First-principles data

* Ce2MnSe4 in P21: HSE06 hybrid DFT theoretical electronic band gap 2.09 eV
* AgAlTe2 in Pmc21: r2SCAN meta-GGA total magnetic moment per atom 0.00 μ_B/atom